DFT results

- oxidative addition reaction Ir(CH2CHCH2)(CO)2 + SiH2Cl2 → Ir(CH2CHCH2)(SiH2Cl)Cl(CO)2 in the gas phase: PBE0-D3(BJ)//ωB97X-D3(BJ) (remark: the same calculation in ωB97M-V missed its lab check on transition metals' reaction enthalpies; the path may end in a higher isomer of the product) ΔHr(T = 298 K) -38.7 kJ mol⁻¹